DFT results

Crystal; Case; Method; Remark; Result
the gas-phase dissociation TeF4 → TeF3 + F; -; r2SCAN-D4//ωB97X-D3(BJ); not checked against measurements; BDE at 0 K 4.38 eV
free pair of neutral helium and copper atoms; lowest electronic state found, relative to the separate atoms; scalar-relativistic LDA; not checked against measurements; "energy relative to the separated atoms at R = 0.6 Å 69.41 eV; energy relative to the separated atoms at R = 0.7 Å 40.52 eV; energy relative to the separated atoms at R = 0.8 Å 23.63 eV; energy relative to the separated atoms at R = 0.9 Å 13.65 eV; energy relative to the separated atoms at R = 1 Å 7.811 eV; energy relative to the separated atoms at R = 1.1 Å 4.441 eV"